First-principles data

- P12Ge11As9Se68 glass: r²SCAN+rVV10 (remark: a learned potential made the glass; its conductivities tend to be high) Cahill-Pohl minimum thermal conductivity at 300 K 0.28 W/(m K), high-temperature minimum thermal conductivity (Cahill model) 0.28 W/(m K), v_L 2.30 km/s, v_T 1.25 km/s
- Ge34Te40Se26 glass: r²SCAN+rVV10 (remark: a learned potential made the glass; its conductivities tend to be high) Cahill-Pohl minimum thermal conductivity at 300 K 0.26 W/(m K), high-temperature minimum thermal conductivity (Cahill model) 0.26 W/(m K), v_L 2.26 km/s, v_T 1.24 km/s
- amorphous Sn78Ge22 oxide: r²SCAN+rVV10 (remark: a learned potential made the glass) Cahill-Pohl minimum thermal conductivity at 300 K 0.93 W/(m K), high-temperature minimum thermal conductivity (Cahill model) 1.0 W/(m K), v_L 4.91 km/s, v_T 2.57 km/s
- amorphous Hf50Y33Zr17 oxynitride with 22% N: r²SCAN+rVV10 (remark: a learned potential made the glass) Cahill-Pohl minimum thermal conductivity at 300 K 0.93 W/(m K), high-temperature minimum thermal conductivity (Cahill model) 1.0 W/(m K), v_L 5.19 km/s, v_T 2.67 km/s
- Al0.7Hf0.3O0.967N0.455 glass: r²SCAN+rVV10 (remark: a learned potential made the glass) Cahill-Pohl minimum thermal conductivity at 300 K 1.2 W/(m K), high-temperature minimum thermal conductivity (Cahill model) 1.5 W/(m K), v_L 6.42 km/s, v_T 3.45 km/s
- 59HfO2-41SiO2 glass (mol%): r²SCAN+rVV10 (remark: a learned potential made the glass) Cahill-Pohl minimum thermal conductivity at 300 K 0.89 W/(m K), high-temperature minimum thermal conductivity (Cahill model) 0.98 W/(m K), v_L 4.68 km/s, v_T 2.53 km/s
- Al0.76Zr0.24O0.81N0.54 glass: r²SCAN+rVV10 (remark: a learned potential made the glass) Cahill-Pohl minimum thermal conductivity at 300 K 1.3 W/(m K), high-temperature minimum thermal conductivity (Cahill model) 1.7 W/(m K), v_L 7.71 km/s, v_T 4.17 km/s
- amorphous Hf92Al8 oxide: r²SCAN+rVV10 (remark: a learned potential made the glass) Cahill-Pohl minimum thermal conductivity at 300 K 0.93 W/(m K), high-temperature minimum thermal conductivity (Cahill model) 1.0 W/(m K), v_L 4.82 km/s, v_T 2.51 km/s